Hg2SSe in P-4m2; Stillinger-Weber (force field); cell volume per atom: 26.6 Å³ per atom